Computed values

| Formula | Space group | Method | Result | measured |
|---|---|---|---|---|
| WTiC2 | P6_3/mmc | DFT (r2SCAN) | cell volume per atom 10.2 Å³ per atom | - |
| Fe2MnP | I-4 | DFT (r2SCAN) | formation energy -0.33 eV/atom | - |
| Hg6B8O15 | Cmcm | r2SCAN+rVV10 | volumetric mass density 7.03 g/cm³; E_compound − E_competing phases 25 meV per atom; E_coh per atom 5.24 eV/atom | - |
| TaCaO2N | Cc | hybrid DFT (HSE06) | computed E_gap 3.37 eV | TaCaO2N (perovskite, Pnma): band gap 2.4 eV |
| Mn5O8B2 | C2 | r2SCAN+U | net magnetization 0.00 μB per atom | - |
| HfTaO3N | P21 | an optimally tuned hybrid (PBE-based, with a spin-orbit correction) | computed optimally tuned hybrid-functional separation between the lowest direct gap and the fundamental gap 0.00 eV | - |
| CrCo2Br6 | Pnnm | r2SCAN+U+rVV10 | cell volume per atom 24.8 Å³ per atom | - |
| GaPt2Dy | P6_3/mmc | DFT (PBE) | formation energy -1.05 eV/atom | - |
| Mg3AlBN4 | P2/m | DFT (PBE) | formation energy -0.97 eV/atom | - |
| RbClO4 | Pnma | diffusion Monte Carlo on cohesion (with LDA's fixed nodes) | cohesive energy E_coh from diffusion quantum Monte Carlo 2.82 eV/atom | - |
| Ce2UO5 | R-3m | r2SCAN+U | volumetric mass density 8.25 g/cm³; E_compound − E_competing phases 20 meV per atom | - |
| TiZrSi | I4/mmm | DFT (r2SCAN) | volumetric mass density 5.23 g/cm³; E_coh per atom 5.84 eV/atom; density of states at the Fermi level 0.51 per eV per atom | - |